DFT results

crystal, symmetry, theory, result
Tl2HgTcCl8, P-1, r²SCAN+rVV10, mean Bader charge (Tl) 0.78 e; mean Bader charge (Hg) 0.88 e; mean Bader charge (Tc) 1.71 e; mean Bader charge (Cl) -0.52 e
Ag7PaSe6, R3, r²SCAN, nearest neighbours (Ag–Se) 2.58 Å; nearest neighbours (Pa–Se) 2.81 Å
Ba2IrPtGe, P4/nmm, r²SCAN, resistivity times mean free path along worst axis 155 ×10⁻¹⁶ Ω m²
PuRuB2, Pnma, r²SCAN, nearest neighbours (B–B) 1.73 Å; nearest neighbours (Ru–B) 2.25 Å; nearest neighbours (Pu–B) 2.65 Å